Simulation summary

FePO4·H2O (space group C2/c) by r2SCAN+U -> ρ_calc 3.19 g/cm³
VFeSb (space group F-43m) by DFT (r2SCAN) -> ρ_calc 7.56 g/cm³, cohesion energy 4.09 eV/atom, density of states at the Fermi level 0.22 per eV per atom
lithium orthoantimonate (Li3SbO4) (space group P2/c) by DFT (r2SCAN) -> ρ_calc 4.55 g/cm³, energy relative to competing phases -42 meV/atom, cohesion energy 4.35 eV/atom
Lu5Si6O17I5 (space group Fmmm) by r2SCAN+rVV10 -> ρ_calc 5.25 g/cm³, energy relative to competing phases 37 meV/atom, cohesion energy 6.24 eV/atom
Mn3AlC (space group Pm-3m) by DFT (r2SCAN) -> ρ_calc 5.46 g/cm³, energy relative to competing phases -9 meV/atom, cohesion energy 4.36 eV/atom, density of states at the Fermi level 0.52 per eV per atom
Mg2NiRu3Sn2 (space group P-4m2) by DFT (r2SCAN) -> ρ_calc 8.82 g/cm³, energy relative to competing phases 12 meV/atom, cohesion energy 4.36 eV/atom, density of states at the Fermi level 0.51 per eV per atom
ZrMnSiH (space group P4/nmm) by DFT (PBE) -> ρ_calc 5.97 g/cm³, energy relative to competing phases -9 meV/atom, cohesion energy 4.84 eV/atom, density of states at the Fermi level 0.34 per eV per atom
SbTeBr (space group P3m1) by r2SCAN+rVV10 -> ρ_calc 5.50 g/cm³, energy relative to competing phases -26 meV/atom, cohesion energy 2.65 eV/atom